Cl8Na3Os (space group C222) | r2SCAN+rVV10 | m*h,a: 0.85 mₑ
C-type chromium metaphosphate | r2SCAN+U | hole effective mass at 8 degrees from the direction perpendicular to the bc plane: 2.5 mₑ
gadolinium dioxymonocyanamide (space group P6_3/mmc) | DFT-r2SCAN | ab-plane hole mass: 3.3 mₑ | hole effective mass along the c axis: 2.5 mₑ
cobalt antimony sulfide (space group Pbca) | DFT-r2SCAN | hole effective mass along the c axis: 0.85 mₑ | m*h,a: 1.6 mₑ | hole effective mass along the b axis: 3.8 mₑ
Cr2O5 (space group Pmmn) | r2SCAN+U+rVV10 | hole effective mass along the b axis: 5.4 mₑ | m*h,a: 10 mₑ
modified spinel zinc silicate | DFT-r2SCAN | m*h,a: 0.60 mₑ | hole effective mass along the b axis: 7.7 mₑ | hole effective mass along the c axis: 15 mₑ
Mo2SeTe3 (space group P3m1) | r2SCAN+rVV10 | ab-plane hole mass: 1.1 mₑ
C12H16OSe2 (space group P-1) | r2SCAN+rVV10 | effective hole mass along a direction 8 degrees from the crystallographic b axis: 2.4 mₑ | hole mass 16° off the ab-plane normal: 9.1 mₑ | hole effective mass at 14° from the a axis: 22 mₑ
HoN6Tm5 (space group C2/m) | DFT-r2SCAN | hole effective mass along [10−1]: 0.47 mₑ | hole effective mass along [101]: 0.48 mₑ | hole effective mass along the b axis: 0.48 mₑ
K2LiLuSb2 (space group Ibam) | r2SCAN+rVV10 | hole effective mass along the c axis: 0.56 mₑ | m*h,a: 0.57 mₑ | hole effective mass along the b axis: 7.8 mₑ
Br2PS4Tl5 (space group Amm2) | r2SCAN+rVV10 | m*h,a: 0.45 mₑ | hole effective mass along the c axis: 0.59 mₑ | hole effective mass along the b axis: 1.2 mₑ
HgP14Pb (space group Pnma) | DFT-r2SCAN | hole effective mass along the b axis: 0.90 mₑ | hole effective mass along the c axis: 1.1 mₑ | m*h,a: 2.5 mₑ
K5Tl3O (space group Cmcm) | DFT-r2SCAN | hole effective mass along the c axis: 0.25 mₑ | hole effective mass along the b axis: 3.9 mₑ | m*h,a: 21 mₑ
corundum-type Mg4O9Ta2 | DFT-r2SCAN | ab-plane hole mass: 2.7 mₑ | hole effective mass along the c axis: 6.6 mₑ
F6LiRuSr (space group P312) | DFT-r2SCAN | hole effective mass along the c axis: 49 mₑ
Cl2CsNaO8 (space group R-3m) | DFT-r2SCAN | ab-plane hole mass: 10 mₑ | hole effective mass along the c axis: 15 mₑ
gadolinium orthogallate (space group R-3c) | DFT-r2SCAN | ab-plane hole mass: 2.5 mₑ | hole effective mass along the c axis: 1.4 mₑ
BaSn2I6 (space group R-3m) | r2SCAN+rVV10 | ab-plane hole mass: 1.1 mₑ
strontium nitride (space group C2/m) | DFT-r2SCAN | hole effective mass along the b axis: 1.5 mₑ | hole effective mass along the c axis: 1.5 mₑ | hole effective mass along a*: 4.7 mₑ
As2Cd2Mg (space group P-3m1) | DFT-r2SCAN | ab-plane hole mass: 0.71 mₑ | hole effective mass along the c axis: 0.38 mₑ
K2H2P2O6·H2O (space group P2_1/c) | DFT-r2SCAN | hole effective mass along a*: 4.9 mₑ | hole effective mass along the b axis: 7.6 mₑ | hole effective mass along the c axis: 48 mₑ
BaBiO2(NO3) (space group Cm) | DFT-r2SCAN | hole effective mass at 2° from the c axis: 2.1 mₑ | hole effective mass at 2 degrees from the direction perpendicular to the bc plane: 2.5 mₑ | hole effective mass along the b axis: 3.7 mₑ
T′-phase neodymium cuprate | DFT-r2SCAN | ab-plane hole mass: 0.34 mₑ
bismuth trifluoride (space group Cmcm) | DFT-r2SCAN | hole effective mass along the c axis: 2.1 mₑ | m*h,a: 4.4 mₑ | hole effective mass along the b axis: 5.6 mₑ